{"compound": "MoWTa4", "space_group": "P4/mmm, tetragonal", "method": "N12", "remark": "doubtful: it includes the strain energy of another functional's geometry", "ΔH_f [eV per atom]": -0.1}
{"compound": "Pt5CrP", "space_group": "P4/mmm, tetragonal", "system": "cobalt replacing chromium (Co_Cr), 1 of 4 replaced", "method": "r²SCAN", "DOS within ~0.4 eV of E_F [states/eV per atom]": 0.577, "spin polarization around the Fermi energy [%]": 50.71, "net μ_spin per cell [Bohr magnetons]": 13.15, "maximum site-projected spin moment [Bohr magnetons]": 3.405}
{"compound": "anti-CdI2-type dititanium oxide", "system": "gadolinium replacing titanium (Gd_Ti), 1 of 18 replaced", "method": "PBEsol+SOC", "DOS within ~0.4 eV of E_F [states/eV per atom]": 0.531, "net μ_spin per cell [Bohr magnetons]": 6.964, "maximum site-projected spin moment [Bohr magnetons]": 6.737, "magnitude of the largest atomic orbital magnetic moment [Bohr magnetons]": 0.029}
{"compound": "TaLaN2O(110)", "space_group": "Pmc21, orthorhombic", "system": "9.9-Å-thick slab", "method": "HSE", "specific surface energy [J/m^2]": 1.7}
{"compound": "Cu3Sr2Se2O2", "space_group": "I4/mmm, tetragonal", "system": "neutral copper interstitial (Cu_i), supercell size: 36 atoms, reference: pure elements", "method": "HSE", "remark": "doubtful: it includes the strain energy of another functional's geometry", "formation energy E_f [eV]": 1.2}
{"compound": "BiSbAs2", "space_group": "Pm, monoclinic", "system": "silicon replacing arsenic (Si_As) (next to 2 Bi and 4 Sb), 1 of 16 replaced", "method": "r2SCAN+SOC", "DOS within ~0.4 eV of E_F [states/eV per atom]": 0.175}
{"compound": "Ga3AgPt4Ca2", "space_group": "P-4m2, tetragonal", "system": "neutral platinum vacancy (V_Pt) (site 3 of 3), supercell size: 40 atoms", "method": "r2SCAN+SOC", "DOS within ~0.4 eV of E_F [states/eV per atom]": 0.348}
{"compound": "Ca6SeS5", "space_group": "C2/m", "method": "HSE", "ΔH_f [eV per atom]": -2.3}